r2SCAN meta-GGA predicts that the (001) surface plane of LiTi2Ir3 [P4/mmm] has a surface energy σ of 1.87 J/m^2.
HSE06 hybrid DFT gives Ba2ZnN2 [I4/mmm] a formation energy from the elements of -0.42 eV per atom.
r2SCAN meta-GGA predicts that orthorhombic MnCoSi has a formation energy from the elements of -0.46 eV per atom.
PET-MAD, on structures that it relaxed and DFT didn't gives the (01-12) surface plane of PdAu [R-3m] (remark: on (01−12), next to Pd) a dissociative adsorption barrier of gas-phase CH4 (MLIP, on MLIP-relaxed structures) of 0.61 eV, an energy barrier for CH4(ads) dissociation from a machine learning force field (MLFF), with structures optimised by the same model of 0.87 eV and a transition-state energy for CH4 dissociation (MLIP energies and geometries) of 0.61 eV.